Simulation summary

With r²SCAN, we obtain for Ir₃OsYLa (R3̄m) a volume per atom of 18.5 Å^3/atom. Calculations on HgBaO₂ (P6₃/mmc) with r²SCAN yield a bulk modulus K of 52 GPa. Calculations on Zr₆H₇ (R3m) with LDA yield an E_f of -0.51 eV atom⁻¹. With PBE, we obtain for ZnNaSb (P4/nmm) a mass per unit volume of 4.66 g/cm³, an atomisation energy per atom of 1.94 eV atom⁻¹ and a density of states at the Fermi level of 0.13 per eV per atom.